First-principles data

Compound & Space group & Theory & Remark & Result \\
\hline
L10 MnPd & P4/mmm & PET-OMat-S (machine-learned potential) & not the ground state & ΔEf -0.21 eV per atom \\
hexagonal Pt-Zn-Al compound PtZn2Al & P6_3/mmc & PET-OMat-S (machine-learned potential) & - & volume 15.9 Å^3/atom \\